DFT results

r2SCAN+rVV10 gives Na15Sn4ReO18F2 [No. 3] a shear modulus of 48 GPa and a modulus of elasticity in tension of 119 GPa.